gas-phase ligand-exchange reaction PtCl2(CO)2 + Al(C2H5)3 → Pt(C2H5)Cl(CO)2 + Al(C2H5)2Cl
functional: ωB97M-V//ωB97X-D3(BJ)
remark: not checked against measurements
enthalpy change of the reaction at 298 K: -124.2 kJ mol⁻¹
ΔG_rxn (100 °C, 1 bar): -126.8 kJ mol⁻¹
ΔG_rxn (200 °C, 1 bar): -127.5 kJ mol⁻¹
ΔG_rxn (300 °C, 1 bar): -128.2 kJ mol⁻¹
ΔG_rxn (400 °C, 1 bar): -128.9 kJ mol⁻¹

amorphous Ga2O3, O atom (bonded to 3 Ga; 3.02 Å from the defect) at interstitial H (charge -1; as H on metal; nearest metals Ga at 1.6 Å, Ga at 1.8 Å, Ga at 3.3 Å, Ga at 3.3 Å and Ga at 3.4 Å)
functional: r²SCAN
remark: such values missed their lab check; a learned potential made the glass; usually not the lowest form at this charge
C_Q (e²qQ/h) of ¹⁷O: 5.63 MHz
EFG asymmetry parameter η: 0.29